Simulation summary

rev-vdW-DF2 run on CdSn23O36 (P1) finished: D_calc = 5.49 g/cm^3, energy above the convex hull of competing phases = 56 meV atom⁻¹
HSE06 run on O6SSr3 (Cmc21) finished: theoretical minimum direct band gap = 4.06 eV, theoretical E_g^SOC = 4.06 eV, D_calc = 3.75 g/cm^3, energy above the convex hull of competing phases = 88 meV atom⁻¹